Simulation summary

compound, space group, system, theory, result
PdSbPo, "R3, No. 146", -, GGA-PBEsol, V/N 24 Å³ per atom
TiAs2O7, C2/c, -, r²SCAN, magnetization M 0.0 Bohr magnetons per atom
tetragonal TiPbO3, -, "temperature: 300, bands: hse06, carriers: holes, doping: 19", r²SCAN's bands fitted to HSE06's (with spin-orbit coupling), SOC-included HSE06 gap of the input bands 3.04 eV
Mo2RbSbO8, "Cc, No. 9", -, r²SCAN+rVV10, largest Brillouin scattering figure of merit n⁷p²/ρv 4534.2 10⁻⁹ m² s/kg; pressure coefficient of the mean refractive index 56.01 10⁻³ per GPa; maximum stress-optic coefficient 22 per TPa; largest longitudinal-mode acousto-optic figure of merit 183.8 10⁻¹⁵ s³/kg
lithium barium arsenide (Li2BaAs2), "I4/mmm, No. 139", temperature: 600, "self-consistent phonons (a learned potential corrected by r²SCAN, on DFT's structure as the potential relaxed it when warm)", "SCPH lowest static phonon frequency of the superlattice at 600 K with an interatomic potential corrected to the r2SCAN level 38 1/cm; static-limit frequency of the lowest-lying mode that doubles the unit cell, from SCPH at 600 K with a machine-learned potential corrected to the r2SCAN level 56 1/cm; static SCPH frequency of the lowest zone-center optical mode at 600 K using an r2SCAN-corrected MLIP 75 1/cm; static frequency of the lowest zone-center optical phonon, if polar, at 600 K (SCPH, r2SCAN-corrected potential) 75 1/cm; anharmonicity measure σ including zero-point motion at 600 K from SCPH with an r2SCAN-corrected potential 0.34; vibrational free energy at 600 K from SCPH with an r2SCAN-corrected potential -144.7 meV atom⁻¹"
ZnMnBa2Sb2F2, "P-4m2, No. 115", -, r²SCAN, vertical energy spacing from the valence band edge to the next band below 0.34 eV; closest approach in energy of the next band to the lowest conduction band in the vicinity of the CBM 0.20 eV; smallest energy separation to the next band among states near the valence band maximum 0.00 eV
TaTiH7As4O18, "P1, No. 1", start: r²SCAN, G₀W₀@r²SCAN, G0W0-corrected r2SCAN minimum direct band gap 6.36 eV; lowest direct bandgap relative to the fundamental bandgap (one-shot GW from r2SCAN) 0.03 eV
HfBCl, P-3m1, -, r²SCAN+rVV10, enthalpy of formation -1.5 eV atom⁻¹